First-principles data

| Compound | Symmetry | Case | Functional | Remark | Result |
|---|---|---|---|---|---|
| (10-11)-oriented R-phase Mg23Al30 surface | - | - | r²SCAN | on (10−11), next to Al and Mg | r²SCAN barrier height Eb for dissociative chemisorption of gaseous H2 0.607 eV; EFS(H2 dissociation, adjacent fragments, r²SCAN) -0.12 eV; r2SCAN transition-state energy for H2 dissociation 0.61 eV |
| Ba2ZrO3 | Immm | (001) surface | r²SCAN | on (001), next to Ba and O | r²SCAN barrier height Eb for dissociative chemisorption of gaseous H2 0.196 eV; EFS(H2 dissociation, adjacent fragments, r²SCAN) 0.18 eV; r2SCAN transition-state energy for H2 dissociation 0.20 eV |
| (10-10)-oriented Zr5Pb3Te surface | No. 193 | - | r²SCAN | on the Zr side of (10−10), with the saddle 0.49 eV below the gas | r²SCAN barrier height Eb for dissociative chemisorption of gaseous H2 0 eV |
| YHf3N4 | P63/mmc | (0001) surface | r²SCAN | on (0001), nearest to Y | r²SCAN barrier height Eb for dissociative chemisorption of gaseous H2 0.077 eV |
| (10-10)-oriented Y3GaN2 surface | No. 194 | - | r²SCAN | on (10−10) | r²SCAN barrier height Eb for dissociative chemisorption of gaseous H2 0 eV |
| (001)-oriented Cu2HgGeTe3S surface | No. 8 | - | r²SCAN | on the first side of (001), next to Cu and S | r²SCAN barrier height Eb for dissociative chemisorption of gaseous H2 1.43 eV; EFS(H2 dissociation, adjacent fragments, r²SCAN) 1.31 eV; r2SCAN transition-state energy for H2 dissociation 1.43 eV |
| (0001)-oriented Hf2Al4C5 surface | No. 166 | - | r²SCAN | on (0001), next to Al and C | r²SCAN barrier height Eb for dissociative chemisorption of gaseous H2 0.824 eV; EFS(H2 dissociation, adjacent fragments, r²SCAN) 0.35 eV; r2SCAN transition-state energy for H2 dissociation 0.82 eV |
| Fe7Ni2 | P-3m1 | (01-13) surface | r²SCAN | on (01−13) | r²SCAN barrier height Eb for dissociative chemisorption of gaseous H2 0 eV |